Crystal, Symmetry, Theory, net magnetization [μ_B/atom]
Ac2MnTcO6, Pmma, r²SCAN, 0.00